Computed values

| formula | space group | method | result |
|---|---|---|---|
| ZnAs2Cl2 | P2/m, No. 10 | rev-vdW-DF2 | calculated least direct gap 1.54 eV |
| TaSbO5 | Cc, No. 9 | HSE06 | calculated least direct gap 4.19 eV; density 7.72 g/cm³; energy above competing phases -12 meV/atom |
| thallium titanium tungsten oxide Tl2TiWO6 | Imma, No. 74 | HSE06 | calculated least direct gap 1.50 eV; calculated band gap with spin-orbit coupling 0.31 eV; density 8.59 g/cm³; energy above competing phases 97 meV/atom |
| Ge7Si | Pm, No. 6 | HSE06 | calculated least direct gap 0.97 eV |
| rubidium tantalum oxide RbTaO3 | Pm-3m, No. 221 | HSE06 | calculated least direct gap 3.93 eV |
| NaLaSn2(P2S6)2 | P1, No. 1 | HSE06 | calculated least direct gap 3.09 eV; calculated band gap with spin-orbit coupling 2.84 eV |
| sodium bismuth selenide Na3BiSe3 | R3c, No. 161 | r2SCAN+rVV10 | calculated least direct gap 2.47 eV |
| cadmium tin iodide CdSn2I6 | C2/m, No. 12 | HSE06 | calculated least direct gap 2.95 eV |
| CdGa4ON4 | R3m | r2SCANh | calculated least direct gap 2.13 eV; density 6.41 g/cm³; energy above competing phases 47 meV/atom |
| copper chloride CuCl2 | Pnnm, No. 58 | HSE06 | calculated least direct gap 2.95 eV |
| gold tantalum oxide AuTaO4 | C2/c, No. 15 | HSE06 | calculated least direct gap 2.87 eV |
| sodium lanthanum tin telluride NaLaSn3Te5 | R3m, No. 160 | HSE06+D3 | calculated least direct gap 1.05 eV; density 6.11 g/cm³; energy above competing phases 31 meV/atom |
| Cs2LiTaO4 | Pca21 | r2SCANh | calculated least direct gap 5.89 eV; density 5.54 g/cm³; energy above competing phases 37 meV/atom |
| beryllium tungsten oxide BeWO4 | I41/amd, No. 141 | r²SCAN | calculated least direct gap 2.79 eV; calculated band gap with spin-orbit coupling 2.59 eV |
| CuCdBe2AlTe5 | P1, No. 1 | HSE06 | calculated least direct gap 2.72 eV |
| Ca3MgTeSeBr4 | R3m, No. 160 | HSE06+D3 | calculated least direct gap 3.36 eV; density 3.92 g/cm³ |